According to PBE+D3, the (010) monoclinic In₃Al₂GaN₆ surface [Cm] (film thickness 5.0 Å) has a theoretical band gap of 0.61 eV.